| Crystal | Space group | Method | Atomic volume [Å3/atom] |
|---|---|---|---|
| AgMg2GaSe4 | I-42m | DFT-HSE06 | 25.8 |
| Sr16Nb7VO24N8 | Amm2 | DFT-r2SCAN | 14.7 |
| LiMg6GaO8 | Fm-3m | DFT-r2SCAN | 9.2 |
| TaMo2 | I4/mmm | r2SCAN+rVV10 | 16.2 |